First-principles data

## wurtzite GaN, nitrogen vacancy adjacent to iron incorporated on the gallium sublattice, charge 0, spin 2, about Cs symmetry, nucleus: Ga with 3 N at 1.94 Å, 3.08 Å from the atom with the most spin
HSE06 hybrid DFT results
⁶⁹Ga quadrupole coupling constant: 41.5 MHz
nuclear quadrupole coupling asymmetry η: 0.05
integrated spin magnetization in the atom's Voronoi volume: 0.013 electrons
net s-electron spin within the atom's projector augmented-wave sphere: 0.002 electrons
p-projected spin magnetization within the atom's PAW sphere: 0.004 electrons
d-projected spin magnetization within the atom's PAW sphere: 0.001 electrons